pair of bare W(110) and, as its reference, amorphous SiO2 with 4.1 OH/nm², initial uptake of isopropoxodimethylaluminium after the inhibitor acetylacetone (enol) (100 Pa; a full layer wherever it stays), P_prec = 10 Pa
functional: transition-state theory on optB88-vdW//r²SCAN+rVV10 (no better than guessing on published processes)
remark: r2SCAN+rVV10 missed its lab check on sticking probabilities; first steps on ideal surfaces, not a film's selectivity; one patch of a glass that a learned potential made; the limits are for a further step that takes 1 s or no time; the reference surface relaxed to a lower form; the slab has a lower form; this approach missed its lab check on selectivity; uptake on SiO2 may be too high; uptake on W(110) is rough
lower bound on log10 of the ratio of uptake rates, W(110) to SiO2, at 150 °C: -14.9
lower bound on log10 of the ratio of uptake rates, W(110) to SiO2, at 250 °C: -15.9
lower bound on log10 of the ratio of uptake rates, W(110) to SiO2, at 350 °C: -16.5
upper estimate of log10 of the uptake rate on W(110) relative to SiO2 at 150 °C: -11.4
upper estimate of log10 of the uptake rate on W(110) relative to SiO2 at 250 °C: -10.6
upper estimate of log10 of the uptake rate on W(110) relative to SiO2 at 350 °C: -9.9